PBE0-D3(BJ)//ωB97X-D3(BJ) gives gaseous GaEt3 (name: triethylgallium (TEGa)) a vertical ionization energy of 8.55 eV.
transition-state theory on rev-vdW-DF2//r2SCAN+rVV10 predicts that the reaction [C4H8O]* + Ru(tmm)(CO)3 → [C4H8O]Ru(tmm)(CO)2* + CO (Ru(tmm)(CO)3 = tricarbonyl(trimethylenemethane)ruthenium) at a full inhibitor layer of butanal (bound by butanal → C4H8O*; 0.9 per nm²) on a-Si3N4 with 4.3 NH2/nm² and 4.3 NH/nm² (1.16 nm² supercell, gas pressure 10 Pa) (remark: not checked against measurements; a spectator ligand has slipped on or left its metal; its edge-sharing tetrahedra may be unusually reactive; one patch of a glass that a learned potential made; the slab has a lower form; with estimated vibrations) has a log10 of the rate constant from the adsorbed state in s⁻¹ at 250 °C of -14.7.
dielectric-dependent r2SCAN hybrid on r2SCAN geometries gives positive (interstitial-type) Frank partial with an B interstitial in Si (space group Fd-3m, #227) (Burgers vector 1/3⟨111⟩, line along ⟨110⟩, fault plane (111), core structure: 5/7 ring, with every atom fourfold, one defect per 15.4 Å of line) (remark: the same calculation in r2SCAN missed its lab check) a defect–dislocation interaction energy at E_F = E_g/2 above the VBM, attraction counted as positive, charge -1 at the core and +1 in bulk of 2.32 eV.
CCSD(T)//ωB97X-D3(BJ) gives the gas-phase dissociative electron attachment e⁻ + SiMeI3 → SiMeI2 + I⁻ (remark: not checked against measurements) a reaction threshold energy from thermochemistry at 0 K of 0.05 eV.
ωB97X-D3(BJ) predicts that the gas-phase silylation Al(CH3)2Cl + SiHCl3 → Al(SiCl3)(CH3)2 + HCl has a reaction entropy ΔS_r (298 K, 1 bar) of -11.3 J/(mol K) and a vibrational zero-point term in Δ_rH of -7.4 kJ mol⁻¹.
a collision-limit estimate on CCSD(T)//PBE0-D3(BJ) gives the gas-phase reaction Ca(OEt)2 → Ca(OEt) + OEt (remark: not checked against measurements) a common logarithm of an upper bound on the high-pressure-limit rate constant in s⁻¹ at 200 °C of -26.7, a common logarithm of an upper bound on the high-pressure-limit rate constant in s⁻¹ at 300 °C of -18.8 and a common logarithm of an upper bound on the high-pressure-limit rate constant in s⁻¹ at 400 °C of -13.3.
LAK on r2SCAN geometries gives an O atom (bonded to 3 Ga; 2.83 Å from the defect) at interstitial H (charge +1; as a hydroxyl; nearest metals Ga at 2.5 Å, Ga at 2.6 Å, Ga at 2.9 Å, Ga at 3.0 Å and Ga at 3.3 Å) in a-Ga2O3 (remark: such values missed their lab check; a learned potential made the glass) a C_Q(¹⁷O) of 4.85 MHz.
r2SCAN with a full core hole gives the O atom (of those within 4 Å) whose 1s level changes most at an O vacancy (charge 0) in non-crystalline In–Ga–Zn oxide with [In]:[Ga]:[Zn] = 2:1:2 (remark: such values missed their lab check; a learned potential made the glass; some sites may ionize in a larger cell) a site-averaged O K-edge XANES centroid (16 sites, range 528–548 eV, broadening 1 eV, aligned to the experimental ZnO peak) of 538.57 eV, a min E_centroid across 16 sites for O K-edge XAS (528–548 eV, 1 eV broadening, calibrated on the measured ZnO peak) of 538.13 eV, a centre of gravity of the oxygen K-edge X-ray absorption from 528 to 548 eV, with 1 eV broadening and the energy scale set by the measured ZnO peak, largest of 16 site values of 539.17 eV, a dispersion (1 s.d.) of oxygen K-edge X-ray absorption centroids across 16 sites of 0.29 eV, an E_centroid (O K-edge XAS, 528–548 eV, 1 eV broadening, calibrated to expt. ZnO peak, avg. of the 4 sites bonded to 2 Ga + 1 Zn) of 538.71 eV and an E_centroid (O K-edge XAS, 528–548 eV, 1 eV broadening, calibrated to expt. ZnO peak, avg. of the 4 sites bonded to 2 In + 2 Zn) of 538.49 eV.